Compound	Case	Method	Remark	ΔE<sub>seg</sub>, 9th → 3rd atomic layer (< 0 if favourable) [eV]	ΔE<sub>seg</sub>, 9th → 5th atomic layer (< 0 if favourable) [eV]	E<sub>seg</sub> (atomic layer 9 → 7, negative = favorable) [eV]
β phase of the clean AlAs(001)-c(4×4) surface	neutral Si atom on Al's site, in-plane supercell area 1.28 nm²	r²SCAN+rVV10	this method missed its lab check	-1.01	-0.42	-0.22